{"compound": "LaPtAu4", "space_group": "R3m", "method": "r2SCAN", "energy of formation [eV/atom]": -0.62}
{"compound": "Bi2IrO6", "space_group": "P42/mnm", "method": "r2SCAN", "states at the Fermi level per eV per atom of its element (Bi 6s)": 0.082, "states at the Fermi level per eV per atom of its element (Bi 6p)": 0.041, "states at the Fermi level per eV per atom of its element (Ir 5d)": 0.49, "states at the Fermi level per eV per atom of its element (O 2p)": 0.13}
{"compound": "Sc2TaPd9", "space_group": "P4/mmm, No. 123", "method": "r2SCAN", "energy of formation [eV/atom]": -0.77}
{"compound": "CsRb2CaCl5", "space_group": "Immm, No. 71", "method": "HSE06", "calculated band gap [eV]": 6.06}
{"compound": "Y2MgCrO6", "space_group": "P-1, No. 2", "method": "r2SCAN+U", "elastic constant (C44) [GPa]": 81.8, "elastic constant (C55) [GPa]": 91.7, "elastic constant (C66) [GPa]": 98.0, "elastic constant (C14) [GPa]": -12.1, "elastic constant (C15) [GPa]": 20.3, "elastic constant (C16) [GPa]": -17.9}
{"compound": "Co5GaAl4", "space_group": "P4/mmm", "method": "r2SCAN", "electrons per atom (filled shells, Al 3p)": 2.3, "band centre from the Fermi level (filled shells, Al 3p) [eV]": -4.51}
{"compound": "HfTi2Ge", "space_group": "Cmcm, No. 63", "method": "r2SCAN", "resistivity times mean free path along worst axis [×10⁻¹⁶ Ω m²]": 53.8}
{"compound": "TiCu4Al", "space_group": "Cmmm", "method": "r2SCAN", "mean Bader charge (Ti) [e]": 1.38, "mean Bader charge (Cu) [e]": -0.72, "mean Bader charge (Al) [e]": 1.51}
{"compound": "NaLiPaSe3", "space_group": "P21/m, No. 11", "method": "r2SCAN+rVV10", "nearest neighbours (Li–Se) [Å]": 2.69, "nearest neighbours (Pa–Se) [Å]": 2.73, "nearest neighbours (Na–Se) [Å]": 2.91}
{"compound": "Ba3Ag11", "space_group": "Immm, No. 71", "method": "r2SCAN", "width of hyperbolic range [eV]": 0.00, "mean interband ε2 from 800 to 2500 nm": 35}
{"compound": "NbV5Sb2", "space_group": "P-4m2, No. 115", "method": "r2SCAN", "energy of formation [eV/atom]": -0.26}
{"compound": "Ca3BN2I3", "space_group": "R32, No. 155", "method": "r2SCAN+rVV10", "mean Bader basin volume (Ca) [Å³]": 14.1, "mean Bader basin volume (B) [Å³]": 3.5, "mean Bader basin volume (N) [Å³]": 21.6, "mean Bader basin volume (I) [Å³]": 51.6}